DFT results

Q: What does r²SCAN give for CuCo2CrO4 (C2/m)?
A: The net magnetic moment μ is 0.56 μ_B/atom.

Task: estimate the r²SCAN result for CaGeTe2 (P4/mmm).
Answer: cell volume per atom 29.9 Å³ per atom

Task: estimate the HSE result for ZrNb2N (P4/nmm).
Answer: density of electronic states g(E) within roughly 0.2 eV on either side of the Fermi level 0.589 states/eV per atom

Task: estimate the PBEsol+SOC result for Co3FeAl4 (P4/mmm).
Answer: density of electronic states g(E) within roughly 0.2 eV on either side of the Fermi level 0.520 states/eV per atom, largest on-site spin moment 0.339 μB and highest atom-resolved orbital moment mL in absolute value 0.016 μB

Experimentally, unstrained WAlO4 (C2/m) has a density of 7.69 g/cm³ (single crystal).
Task: estimate the r²SCAN result for WAlO4 (Cmmm) (-0.75% biaxial strain in the (001) plane).
Answer: a-axis length 6.285 angstrom, unit-cell edge length b 6.586 angstrom, c 2.842 angstrom, crystal density 7.759 g/cm3, avg. NN distance rNN 1.886 angstrom and minimum first-shell distance around W 1.895 angstrom

Q: What does r²SCAN give for ScAgS2O8 (C2/m)?
A: The formation energy is -1.91 eV atom⁻¹.

Q: What does sX-LDA give for HfMo2Se8 (P-3m1)?
A: The computed bandgap energy is 0.48 eV.

Task: estimate the GGA-PBEsol result for Sr3Mg2Sb4 (C2/m).
Answer: formation energy -0.83 eV atom⁻¹